DFT results

substitutional B on Si site 1 of plane 4, with 4 Si nearest neighbors, in sample 1 of an amorphous Ti$_{0.50}$Si$_{0.50}$ contact to Si by r2SCAN (VASP, relaxed, cells: 2) → segregation energy E$_{seg}$ from the bulk -0.91 eV, change in n-type Schottky barrier height 0.568 eV, ΔV (doped − undoped) -12.2 Å³
sample 3 of the Si$_{0.5}$Ge$_{0.5}$/amorphous Ti$_{0.50}$(Si,Ge)0.50 junction with Si replaced by P at site 1 of plane 1 (neighbour shell of 1 Ti, 1 Ge and 2 Si) by r2SCAN (VASP, unrelaxed) → segregation energy E$_{seg}$ from the bulk -1.07 eV, change in n-type Schottky barrier height -0.154 eV